DFT results

WC predicts that BaScGeF [P4/nmm] (+2% biaxial strain in the (110) plane) has a volume of 25.3 Å³/atom.
PBE0-1/3+SOC gives In3Ga5As8 [R3m] a calculated smallest direct gap of 1.544 eV.
HSEsol gives Mg3BN3 [P63/mmc] a calculated band gap of 2.45 eV.
PET-MAD-S 1.6+D3(BJ) (machine-learned potential) gives Ag2 Fr1 Rb1 Te2 [P-3m1, No. 164] (at 4.5 GPa) a lowest optical phonon at the zone centre (negative if imaginary) of 35.48 cm⁻¹.
rVV10 gives Se8 Te3 W1 [R-3m, No. 166] (at 3 GPa) a density of states within about 0.4 eV of the Fermi level of 0.416 states/eV per atom.
DFT-HSE06 gives Lu1 O4 Ta1 [I4<sub>1</sub>/a, No. 88] a calculated smallest direct gap of 6.057 eV.
LDA (VWN) predicts that Mg3 Zr2 [R-3m, No. 166] has a calculated band gap of 0.00 eV.
PET-MAD-S 1.6 (machine-learned potential) predicts that Cd1 F6 Na1 Rb2 [Fm-3m, No. 225] has a shear modulus (Hill average) of 21.06 GPa, a Young's modulus (Hill average) of 53.57 GPa, an elastic constant C11 of 75.17 GPa, an elastic constant C12 of 21.09 GPa, an elastic constant C44 of 17.81 GPa and a Poisson's ratio (Hill average) of 0.272.